With DFT (PBEsol), we obtain for HCrO2 (space group Pm) a maximum local spin moment of 2.700 Bohr magnetons.

In experiments on unstrained FeBiO3 (R3c), the ordered moment is 3.8 μB (for Fe, approximate). Calculations on rhombohedral FeBiO3 (uniaxial [0001] strain of -1%) with DFT (PBEsol) yield a maximum local spin moment of 3.600 Bohr magnetons, a strain energy per atom of 0.590 meV atom⁻¹ and a uniaxial stress σ (positive in tension) of -1.233 GPa.

With hybrid DFT (HSE06), we obtain for trigonal Mn2AsBr (space group P3m1) (under 2 GPa pressure) a maximum local spin moment of 4.059 Bohr magnetons.

Calculations on hexagonal Ga3Mn2Hf3 (space group P6_3/mcm) with DFT (PBE) yield a maximum local spin moment of 2.710 Bohr magnetons.

Calculations on orthorhombic ZrFeCsF7 (space group Cmcm) with DFT (r2SCAN) yield a maximum local spin moment of 3.730 Bohr magnetons.

Calculations on rhombohedral MnSe (space group R-3m) with DFT (r2SCAN) yield a maximum local spin moment of 4.302 Bohr magnetons.

Calculations on monoclinic Fe9Mn2V6B5 (space group Cm) with DFT (PBE) yield a maximum local spin moment of 2.090 Bohr magnetons.

Calculations on orthorhombic TiFeBiPbO6 (space group Imm2) (biaxially strained by +3% in the (001) plane, cell otherwise fixed) with DFT (PBEsol) yield a maximum local spin moment of 3.873 Bohr magnetons, a strain energy per atom of 17.85 meV atom⁻¹ and an average in-plane stress (tensile positive) of 7.113 GPa.

Calculations on hexagonal Fe2S3O9 (space group P6_3/m) with DFT (r2SCAN) yield a maximum local spin moment of 4.130 Bohr magnetons.

Calculations on monoclinic FeKTe2 (space group C2/c) (+1.5% (010) biaxial strain) with PBE+U yield a maximum local spin moment of 3.518 Bohr magnetons.

With DFT-LDA, we obtain for tetragonal MnKO2 (space group I-42d) a maximum local spin moment of 3.330 Bohr magnetons.

With DFT (PBE), we obtain for orthorhombic AgCoW2 (space group Pmmm) (constrained to the Ru2CoAg lattice) (remark: doubtful) a maximum local spin moment of 0.195 Bohr magnetons.

Calculations on maricite MnNaPO4 (biaxially strained by -1.5% in the (100) plane, cell otherwise fixed) with DFT (PBEsol) (remark: not the ground state) yield a maximum local spin moment of 4.050 Bohr magnetons, a strain energy per atom of 3.488 meV atom⁻¹ and an average in-plane stress (tensile positive) of -3.279 GPa.

Calculations on tetragonal SnCoBaS4 (space group I-4) with DFT (PBE) yield a maximum local spin moment of 2.232 Bohr magnetons.

With DFT (r2SCAN), we obtain for tetragonal CoCu2SiS4 (space group I-42m) (-0.8% (001) biaxial strain) a maximum local spin moment of 2.336 Bohr magnetons, a strain energy per atom of 0.908 meV atom⁻¹ and an average in-plane stress (tensile positive) of -0.937 GPa.

Calculations on tetragonal Ta2MnO6 (space group P4_2/mnm) (constrained to the MgTa2O6 lattice) with DFT (r2SCAN) yield a maximum local spin moment of 4.334 Bohr magnetons.

With PBE+U, we obtain for tetragonal MnLa2SrO5 (space group I4/mcm) a maximum local spin moment of 4.440 Bohr magnetons.

With DFT (PBE), we obtain for monoclinic W2CuCdO8 (space group P2) a maximum local spin moment of 0.775 Bohr magnetons.

With DFT (PBEsol), we obtain for tetragonal CrBaO2 (space group P4/mmm) (biaxially strained by -3% in the (001) plane, cell otherwise fixed) a maximum local spin moment of 2.726 Bohr magnetons.

With DFT-LDA, we obtain for ZnNiO2 (space group R-3m) a maximum local spin moment of 1.472 Bohr magnetons.

With PBE+U, we obtain for monoclinic MnCoTl3O8 (space group P2_1/m) a maximum local spin moment of 0.040 Bohr magnetons.

Calculations on triclinic Fe2MnCu3O6 (space group P-1) with DFT (r2SCAN) yield a maximum local spin moment of 4.330 Bohr magnetons.

With DFT (PBEsol), we obtain for trigonal WMnSb2 (space group P-3m1) (under 3 GPa pressure) a maximum local spin moment of 2.689 Bohr magnetons.

Calculations on monoclinic MnCrY2O6 (space group P2_1/c) with DFT (r2SCAN) yield a maximum local spin moment of 3.750 Bohr magnetons.

With DFT-LDA, we obtain for monoclinic VCl2 (space group C2/m) (-3% (001) biaxial strain) a maximum local spin moment of 2.783 Bohr magnetons.

Calculations on orthorhombic NbTaFe2O8 (space group Imm2) with SCAN (remark: not the ground state) yield a maximum local spin moment of 4.158 Bohr magnetons.

Calculations on trigonal Mg4MnS5 (space group P3m1) with DFT (PBEsol) yield a maximum local spin moment of 4.220 Bohr magnetons.

Calculations on orthorhombic VTi2HfO8 (space group Cmmm) (+0.8% (010) biaxial strain) with DFT-LDA yield a maximum local spin moment of 0.806 Bohr magnetons, a strain energy per atom of 2.483 meV atom⁻¹ and an average in-plane stress (tensile positive) of 5.067 GPa.

Calculations on rhombohedral Mn4CuO8 (space group R-3m) (constrained to the LiMn4O8 lattice) with DFT (PBEsol) yield a maximum local spin moment of 2.737 Bohr magnetons.

With PBE+U, we obtain for rhombohedral Fe3PO4F3 (space group R3) a maximum local spin moment of 3.750 Bohr magnetons.

With DFT (PBE), we obtain for Sr2TiMnO6 (space group P4/mmm) (+0.8% biaxial strain in the (001) plane) (remark: not the ground state) a maximum local spin moment of 2.644 Bohr magnetons, a strain energy per atom of 1.341 meV atom⁻¹ and an average in-plane stress (tensile positive) of 2.508 GPa.

Calculations on orthorhombic V2CdMgO7 (space group Ima2) with PBE+U yield a maximum local spin moment of 0.000 Bohr magnetons.